We ran MACE-MPA-0 (machine-learned potential) on a sheet of Sc2Se2Te and found that its formation energy is -1.5 eV/atom.

When O$_{5}$SbTa (Pm) is calculated with MACE-MPA-0 (machine-learned potential) (remark: doubtful; without LO-TO splitting), the highest optical phonon frequency at Γ is 854 1/cm.

We ran DFT (PBE) on CuLiO$_{4}$P (R$\bar{3}$) (remark: not the ground state) and found that its net magnetic moment μ is 0.0 μ_B/atom.

When ordered In$_{0.5}$Ga$_{1.5}$O$_{3}$ (Cm) (at 12 GPa) is calculated with DFT (PBEsol), the unit-cell parameter a is 10.96 Å, the unit cell dimension b is 3.023 Å, the c is 6.383 Å, the ρ$_{calc}$ is 6.825 g/cm^3, the nearest-neighbor distance averaged over all atoms is 1.901 Å and the shortest In–neighbor distance in the first coordination shell is 2.017 Å.